DFT results

PET-OMAD-S (machine-learned potential) run on ordered Mg0.25Cd0.25Hg0.5S (No. 25) finished: minimum optical phonon frequency ω_min at the Γ point (imaginary modes negative) = 26.56 cm^-1
hybrid DFT (HSE06) run on Ti2W3Ni (C2), at 2 GPa finished: electronic density of states near the Fermi level (within about 0.2 eV) = 0.513 states/eV per atom